[rev-vdW-DF2//r2SCAN+rVV10] Ge(100)(2×1) with two Br atoms per dimer (one on each Ge), etch step (*Ge)2(*GeBr)GeBr + HCl(g) → (*Ge)2GeBrCl + *GeHBr (HCl breaking the Ge-Ge dimer bond), simulation box with 1.28 nm² in-plane area (remark: r2SCAN+rVV10 missed its lab check on barriers): activation barrier (from the adsorbed state) = 1.71 eV, transition-state energy (relative to the separated reactants) = 1.53 eV, reverse barrier = 1.00 eV
[r2SCAN+rVV10] α-cristobalite SiO2(101) with 4.9 NH2 per 100 Å², etch step (*O)3Si(NH2) + H2O(g) → (*O)2Si(NH2)(OH) + *OH (H2O breaking the Si-O back bond), simulation box with 1.63 nm² in-plane area (remark: this method missed its lab check on barriers; the surface is metastable, as it has a lower form): activation barrier (from the adsorbed state) = 1.67 eV, transition-state energy (relative to the separated reactants) = 1.12 eV, reverse barrier = 1.27 eV